DFT results

PBEsol gives Sc3ZrN4 (Cmmm) (face: (2 0 1)) a surface energy of the most stable (201) termination of 1.43 J m-2 and a (201) work function for the energetically most favorable termination of 2.56 eV.